First-principles data

near-interface V_Ge in a SiO2/Si0.75Ge0.25(001) stack (Si0.75Ge0.25 strained to the Si lattice), 4.7 Å deep in Si0.75Ge0.25 from interface 2, site coordinated by 1 Ge and 3 Si by HISS (remark: one site in one model; a nearby site is lower; a lower state of another sort isn't counted; the same calculation in HSE06 missed its lab check) → effective correlation energy U (charge +1) 0.52 eV
C vacancy near the nitrided SiO2/4H-SiC interfaces on both polar faces, 3.8 Å into the 4H-SiC from interface 1, the Si face, (0001), of 4H-SiC against nitrided SiO2, at a site bonded to 4 Si by TASK (remark: one site in one model; the same calculation in HSE06 missed its lab check) → effective correlation energy U (charge +1) 0.16 eV, effective correlation energy U (charge 0) 1.02 eV, effective correlation energy U (charge -1) -0.33 eV